Computed values

| Formula | Symmetry | Theory | Result |
|---|---|---|---|
| RbLiNpCl5 | No. 15 | r²SCAN+rVV10 | net moment 0.0 μB/atom |
| La3Ag4In2 | No. 12 | DFT-r2SCAN | elastic constant (C46) -9.1 GPa |